* amorphous indium gallium zinc oxide with an atomic ratio of In:Ga:Zn = 3:1:2, O atom (of those within 4 Å) whose 1s level changes most at interstitial H (charge -1): r²SCAN ΔSCF (remark: not checked against measurements; a learned potential made the glass; some sites aren't minima in HSE06; some sites include a lasting rearrangement of the glass; most sites probably have a lower form) scatter (1σ) of the core-level O 1s binding-energy shift (over 28 sites) 0.33 eV
* amorphous In-Ga-Zn oxide (In:Ga:Zn = 1:2:1), O atom (of those within 4 Å) whose 1s level changes most at interstitial H (charge -1): HSE06 ΔSCF on r²SCAN geometries (remark: not checked against measurements; a learned potential made the glass; most sites include a lasting rearrangement of the glass; most sites probably have a lower form) scatter (1σ) of the core-level O 1s binding-energy shift (over 31 sites) 0.46 eV